Computed values

When B1 Nb1 O6 Te1 (P3) is calculated with r2SCAN+rVV10, the bulk modulus is 51 GPa.